Ni2CoFe2 in R-3m
functional: r2SCAN
atomic volume: 11 Å3/atom

SnAu3Sc4 in R-3m, Zn substitutional on Sn, sublattice concentration 1/4
functional: optB88-vdW
density of electronic states g(E) within roughly 0.4 eV on either side of the Fermi level: 0.863 states/eV per atom

BiMg2Ba2AsH2 in P2_1/m
functional: MS-PBEl
atomic volume: 26 Å3/atom

YAgTeSe in P2/m
functional: HSE06
atomic volume: 27 Å3/atom

MgTi2C in R-3m, (11-20) surface, 6.1 Å film
functional: AM05
remark: doubtful: it includes the strain energy of another functional's geometry
surface energy: 2.3 J m⁻²

AlScO3 perovskite, Te substitutional on Al, sublattice concentration 1/8
functional: TM
M_tot per cell: 1 Bohr magnetons
max. atomic spin moment ms: 0.299 Bohr magnetons

In2Al3P2As3 in Cm, Te substituting for P (next to 4 Al), 1 in 6
functional: AM05
remark: doubtful: it includes the strain energy of another functional's geometry
substitution energy: 1.0 eV

RuMnNbTi in F-43m, (110)-oriented surface, 4.3 Å thick film
functional: r2SCAN
remark: doubtful
magnetization M: 0.7 μB per atom